{"compound": "Tl(0001)/lithium metasilicate-type Li2SiO3(100)", "method": "r2SCAN+rVV10 with HSE06 band edges", "Φ_Bn [eV]": 3.32}
{"compound": "RhGa/6H-SiC(0001) metal-semiconductor junction", "method": "r2SCAN with HSE06 band edges", "remark": "this method failed its lab check", "Φ_Bn [eV]": 1.45, "Φ_Bp [eV]": 1.45}
{"compound": "Ba/ZnO(0001) metal-semiconductor junction", "method": "r2SCAN with HSE06 band edges", "remark": "this method failed its lab check", "Φ_Bn [eV]": -1.21, "Φ_Bp [eV]": 3.71}
{"compound": "Ca3PN(110) contacted by Pt2Ge(10-10)", "method": "r2SCAN+rVV10 with HSE06 band edges", "remark": "this method failed a lab check: a barrier's change between two metals on one substrate", "Φ_Bn [eV]": 1.36, "Φ_Bp [eV]": 0.25}
{"compound": "1L InSe in contact with Au(100)", "method": "r2SCAN+rVV10 with HSE06 band edges", "remark": "this method failed a lab check: a barrier's change between two contacts, against spectra", "Φ_Bn [eV]": 0.398, "Φ_Bp [eV]": 2.014}
{"compound": "Pt(111)/β-NaFeO2-type MgSiN2(010)", "method": "r2SCAN+rVV10 with HSE06 band edges", "Φ_Bn [eV]": 3.48}
{"compound": "Sb2S3(100) contacted by TiB2(0001)", "method": "r2SCAN+rVV10 with HSE06 band edges", "remark": "this method failed a lab check: a barrier's change between two metals on one substrate", "Φ_Bn [eV]": 1.41, "Φ_Bp [eV]": 0.37}
{"compound": "In_Si at the A-type NiSi2/Si(111) interface", "system": "1.95×10¹⁴ atoms/cm²", "method": "hybrid DFT (HSE06)", "remark": "an idealized interface; the same calculation in r2SCAN failed its lab check", "n-type Schottky barrier height [eV]": 0.78, "hole barrier height [eV]": 0.37}
{"compound": "Si2N2O(010) contacted by As(0001)", "method": "r2SCAN+rVV10 with HSE06 band edges", "remark": "this method failed a lab check: a barrier's change between two metals on one substrate", "Φ_Bn [eV]": 4.39, "Φ_Bp [eV]": 2.27}
{"compound": "V3Sn/c-BN(001) metal-semiconductor junction", "method": "r2SCAN with HSE06 band edges", "remark": "this method failed its lab check", "Φ_Bn [eV]": 2.93, "Φ_Bp [eV]": 2.86}
{"compound": "Mo/Ga2AsSb(001) metal-semiconductor junction", "method": "r2SCAN with HSE06 band edges", "remark": "this method failed a lab check: a barrier's change between two contacts on one III–V crystal; this method failed a lab check: a barrier's change between two nitrides or other such compounds on Si or Ge", "Φ_Bn [eV]": 0.22, "Φ_Bp [eV]": 0.19}
{"compound": "TaCr2/GaAs(001) metal-semiconductor junction", "method": "r2SCAN with HSE06 band edges", "remark": "this method failed its lab check", "Φ_Bn [eV]": 0.60, "Φ_Bp [eV]": 0.62}
{"compound": "Ge(100) contacted by Ti(10-11)", "method": "r2SCAN+rVV10 with HSE06 band edges", "remark": "this method failed a lab check: a barrier's change between two metals on one substrate", "Φ_Bn [eV]": 0.46, "Φ_Bp [eV]": 0.21, "observed": "Ti on Ge: Schottky barrier for electrons = 0.56 eV (n-type)"}
{"compound": "Co(0001)/fluorite-type CdF2(111)", "method": "r2SCAN+rVV10 with HSE06 band edges", "Φ_Bn [eV]": 0.78}
{"compound": "BaNiO3(11-20) contacted by HfC(100)", "method": "r2SCAN+rVV10 with HSE06 band edges", "remark": "this method failed a lab check: a barrier's change between two metals on one substrate", "Φ_Bn [eV]": 0.56, "Φ_Bp [eV]": 2.64}
{"compound": "RhSn2/6H-SiC(000-1) metal-semiconductor junction", "method": "r2SCAN with HSE06 band edges", "remark": "this method failed its lab check", "Φ_Bn [eV]": 1.41, "Φ_Bp [eV]": 1.50}
{"compound": "Nb4N5/BP(110) metal-semiconductor junction", "method": "r2SCAN with HSE06 band edges", "remark": "this method failed its lab check", "Φ_Bn [eV]": 1.22, "Φ_Bp [eV]": 0.73}
{"compound": "Y5Ge3/AlN(0001) metal-semiconductor junction", "method": "r2SCAN with HSE06 band edges", "remark": "this method failed its lab check", "Φ_Bn [eV]": 1.76, "Φ_Bp [eV]": 3.85}
{"compound": "NiGa/c-BN(001) metal-semiconductor junction", "method": "r2SCAN with HSE06 band edges", "remark": "this method failed its lab check", "Φ_Bn [eV]": 3.37, "Φ_Bp [eV]": 2.41}
{"compound": "Co2Si on InGaP2(110)", "method": "r2SCAN with HSE06 band edges", "remark": "this method failed a lab check: a barrier's change between two contacts on one III–V crystal; this method failed a lab check: a barrier's change between two nitrides or other such compounds on Si or Ge", "Φ_Bn [eV]": 0.66, "Φ_Bp [eV]": 1.08}
{"compound": "Ir/CdSe(0001) metal-semiconductor junction", "method": "r2SCAN with HSE06 band edges", "remark": "this method failed a lab check: a barrier's change between two contacts on one III–V crystal; this method failed a lab check: a barrier's change between two nitrides or other such compounds on Si or Ge", "Φ_Bn [eV]": 0.11, "Φ_Bp [eV]": 1.30}
{"compound": "SmSI(0001) contacted by V5Si3(110)", "method": "r2SCAN+rVV10 with HSE06 band edges", "remark": "this method failed a lab check: a barrier's change between two metals on one substrate; 4f levels left out", "Φ_Bn [eV]": 0.43, "Φ_Bp [eV]": 2.75}
{"compound": "Au(001)/GaAs(001) interface with Ge on the Ga site", "system": "1.56×10¹⁴ atoms/cm²", "method": "DFT (r2SCAN)", "remark": "an idealized interface; this method failed its lab check on Si and Ge", "n-type Schottky barrier height [eV]": 0.47, "hole barrier height [eV]": 0.49}
{"compound": "ZrMo2/AlN(000-1) metal-semiconductor junction", "method": "r2SCAN with HSE06 band edges", "remark": "this method failed its lab check", "Φ_Bn [eV]": 1.42, "Φ_Bp [eV]": 4.19}
{"compound": "Mo on O-terminated diamond(001)", "method": "r2SCAN with HSE06 band edges", "remark": "this method failed its lab check", "Φ_Bn [eV]": 3.58, "Φ_Bp [eV]": 1.71}
{"compound": "Ru2Si on Si(001), with segregated O", "method": "r2SCAN with HSE06 band edges", "remark": "this method failed its lab check", "Φ_Bn [eV]": 0.65, "Φ_Bp [eV]": 0.47}
{"compound": "Ca3SnO(100) contacted by V5Si3(100)", "method": "r2SCAN+rVV10 with HSE06 band edges", "remark": "this method failed a lab check: a barrier's change between two metals on one substrate", "Φ_Bn [eV]": 0.28, "Φ_Bp [eV]": -0.04}
{"compound": "P63/mmc Mg(0001) on Pm-3m SrTiO3(100)", "method": "r2SCAN+rVV10 with HSE06 band edges", "remark": "this method failed a lab check: a barrier's change between two metals on one substrate", "Φ_Bn [eV]": 0.05, "Φ_Bp [eV]": 3.28}
{"compound": "BaMg2As2(0001) contacted by LiPb(11-20)", "method": "r2SCAN+rVV10 with HSE06 band edges", "remark": "this method failed a lab check: a barrier's change between two metals on one substrate", "Φ_Bn [eV]": 0.76, "Φ_Bp [eV]": 0.81}
{"compound": "a-Al0.6Ti0.4O1.7/1L MoTe2 gate stack", "method": "r2SCAN with hybrid band edges", "remark": "a learned potential made the glass; this method failed its lab check", "conduction band offset (Al0.6Ti0.4O1.7 relative to MoTe2) [eV]": 0.632, "valence band offset (MoTe2 relative to Al0.6Ti0.4O1.7) [eV]": 3.848}
{"compound": "a-Tb0.8Si0.2O1.6/SiGe gate stack", "method": "r2SCAN with hybrid band edges", "remark": "a learned potential made the glass; this method failed its lab check; 4f levels left out", "conduction band offset (Tb0.8Si0.2O1.6 relative to SiGe) [eV]": 2.383, "valence band offset (SiGe relative to Tb0.8Si0.2O1.6) [eV]": 2.779}
{"compound": "the interface of WSi2(110) on Si(001)", "method": "DFT (r2SCAN)", "remark": "an idealized interface; this method failed its lab check", "n-type Schottky barrier height [eV]": 0.59, "hole barrier height [eV]": 0.19}